{"compound": "Ag5Zn3", "space_group": "Amm2, no. 38", "method": "DFT (PBEsol)", "remark": "doubtful: the cell and its end members may not have kept one structure", "ΔE_mix vs. P63/mmc Zn and P63/mmc Ag [meV per atom]": -50.26}